Within LDA, orthorhombic ordered SnPbS₁.₅Se₀.₅ [Pmmm] is found to have a modulus of rigidity (Hill average) of 32.43 GPa, a Young's modulus (Voigt–Reuss–Hill average) of 83.62 GPa, a maximum phonon frequency at Γ (simulation cell) of 219.6 1/cm, a Poisson's ratio (Hill) of 0.289, an aggregate compressional wave velocity VP of 3.972 km/s and a transverse sound velocity vt of the polycrystalline aggregate of 2.162 km/s.

orthorhombic cadmium zirconate [Pnma] was studied in SevenNet-0 (machine-learned potential), where its modulus of rigidity (Hill average) equals 63.95 GPa, its Young's modulus (Voigt–Reuss–Hill average) equals 169.3 GPa, its Poisson's ratio (Hill) equals 0.324, its aggregate compressional wave velocity VP equals 6.205 km/s, its transverse sound velocity vt of the polycrystalline aggregate equals 3.169 km/s and its ΘD (elastic) equals 448.1 K.

Within PET-OMat-S (machine-learned potential), tetragonal Ag₂CdPbTe₄ [I-42m] is found to have a modulus of rigidity (Hill average) of 9.39 GPa, a Young's modulus (Voigt–Reuss–Hill average) of 25.85 GPa, an elastic stiffness c11 of 42.64 GPa, an elastic stiffness c12 of 32.49 GPa, an elastic stiffness c13 of 30.95 GPa and an elastic stiffness c33 of 41.47 GPa.

cubic Cd₄O₃Se [P-43m] was studied in PET-OMat-S (machine-learned potential), where its modulus of rigidity (Hill average) equals 15.18 GPa, its Young's modulus (Voigt–Reuss–Hill average) equals 42.65 GPa, its maximum phonon frequency at Γ (simulation cell) equals 385.4 1/cm, its energy of mixing ΔE_mix (reference states: CdSe and CdO, both in space group F-43m) equals 76.50 meV per atom, its Poisson's ratio (Hill) equals 0.405 and its aggregate compressional wave velocity VP equals 3.946 km/s.

Within PET-MAD-S 1.6+D3(BJ) (machine-learned potential), triclinic ordered HfS₂Br₀.₅Cl₁.₅ [P1] is found to have a modulus of rigidity (Hill average) of 13.71 GPa, a Young's modulus (Voigt–Reuss–Hill average) of 34.62 GPa, a maximum phonon frequency at Γ (simulation cell) of 538.6 1/cm, an energy of mixing ΔE_mix (reference states: HfS₂Br₂ and HfS₂Cl₂, both in space group P-1) of 1.294 meV per atom and a Poisson's ratio (Hill) of 0.263.

Within PET-OMAD-S+D3(BJ) (machine-learned potential), orthorhombic MgTe₆Zn₅ [Pmm2] is found to have a modulus of rigidity (Hill average) of 20.40 GPa, a Young's modulus (Voigt–Reuss–Hill average) of 54.01 GPa, a Poisson's ratio (Hill) of 0.324, an aggregate compressional wave velocity VP of 3.751 km/s, a transverse sound velocity vt of the polycrystalline aggregate of 1.915 km/s and a ΘD (elastic) of 210.9 K.

Within PET-OMAD-S (machine-learned potential), orthorhombic magnesium selenide [Cmc2₁] is found to have a modulus of rigidity (Hill average) of 11.28 GPa, a Young's modulus (Voigt–Reuss–Hill average) of 31.42 GPa, a maximum phonon frequency at Γ (simulation cell) of 301.8 1/cm, a Poisson's ratio (Hill) of 0.393, an aggregate compressional wave velocity VP of 4.411 km/s and a transverse sound velocity vt of the polycrystalline aggregate of 1.855 km/s.

Within PET-OMat-S (machine-learned potential), trigonal Co₄Ge₂Mn₃ [P-3m1] is found to have a modulus of rigidity (Hill average) of 74.72 GPa, a Young's modulus (Voigt–Reuss–Hill average) of 194.2 GPa, an elastic stiffness c11 of 297.2 GPa, an elastic stiffness c12 of 112.1 GPa, an elastic stiffness c13 of 83.13 GPa and an elastic stiffness c33 of 305.1 GPa.